Computed values

Task: estimate the ωB97M-V/SMD//B3LYP-D4 result for the third transition state in the aqueous cleavage of the Zn-O bond of Zn(OH)(H2O)2-OIn(OH)2(H2O) (a cluster model of an oxide of In, Ga, Zn or Sn, such as IGZO or ITO) by HF2⁻ (3 further explicit waters, etchant at 1 mol/L, a path on which the metal first binds the new group; at this point: Zn-O breaks).
Answer: IAO net charge q(Zn) of the central atom 1.59 e and partial charge on the leaving oxygen from intrinsic atomic orbital analysis -0.94 e

Task: estimate the ωB97M-V/SMD//B3LYP-D4 result for the transition state in the aqueous cleavage of the Zn-O bond of Zn(OH)(H2O)2-OGa(OH)2(H2O) (a cluster model of an oxide of In, Ga, Zn or Sn, such as IGZO or ITO) by water (3 further explicit waters, in pure water, hydrolysis; at this point: Zn-O breaks).
Answer: IAO net charge q(Zn) of the central atom 1.55 e and partial charge on the leaving oxygen from intrinsic atomic orbital analysis -0.94 e

Task: estimate the ωB97M-V/SMD//B3LYP-D4 result for the second transition state in the aqueous cleavage of the Zn-O bond of Zn(OH)(H2O)2-OGa(OH)2(H2O) (a cluster model of an oxide of In, Ga, Zn or Sn, such as IGZO or ITO) by HF with H3O⁺ (3 further explicit waters, etchant at 1 mol/L, its parts already together, a path on which the metal first binds the new group; at this point: Zn-O breaks).
Answer: IAO net charge q(Zn) of the central atom 1.58 e and partial charge on the leaving oxygen from intrinsic atomic orbital analysis -0.91 e

Task: estimate the ωB97M-V/SMD//B3LYP-D4 result for the second transition state in the aqueous cleavage of the Zn-O bond of Zn(OH)(H2O)2-OSn(OH)3 (a cluster model of an oxide of In, Ga, Zn or Sn, such as IGZO or ITO) by HF (3 further explicit waters, etchant at 1 mol/L, a path on which the metal first binds the new group; at this point: Zn-O breaks).
Answer: IAO net charge q(Zn) of the central atom 1.58 e and partial charge on the leaving oxygen from intrinsic atomic orbital analysis -0.95 e

Q: What does ωB97M-V/SMD//B3LYP-D4 give for the third transition state in the aqueous cleavage of the Zn-O bond of Zn(OH)(H2O)2-OSn(OH)3 (a cluster model of an oxide of In, Ga, Zn or Sn, such as IGZO or ITO) by oxalic acid (3 further explicit waters, etchant at 1 mol/L, a path on which the metal first binds the new group; at this point: Zn-O breaks)?
A: The IAO net charge q(Zn) of the central atom is 1.57 e and the partial charge on the leaving oxygen from intrinsic atomic orbital analysis is -0.91 e.